Simulation summary

Formula & Space group & System & Theory & Remark & Result \\
\hline
Ge2 Hf1 Si2 W1 & P4mm, #99 & - & rev-vdW-DF2 & doubtful: it includes the strain energy of another functional's geometry & E_form -0.16 eV/atom \\
Bi1 K2 Te4 Y1 & P2/m, #10 & - & r²SCAN & - & total (electronic + ionic) dielectric constant 19.6 \\
KCu2NbS4 & Ama2 & - & HSE & - & E_form -0.98 eV/atom \\
S1 Se1 Zn2 & P-4m2, #115 & at 1.5 GPa & GGA-PBEsol & - & theoretical minimum direct band gap 1.635 eV \\